Li4RuO4 (space group C2/m, no. 12) | DFT (r2SCAN) | largest atom-resolved magnetic moment 1.15 Bohr magnetons | magnetization 0.00 T | energy advantage of parallel spin alignment over the best alternative arrangement -25 meV per magnetic atom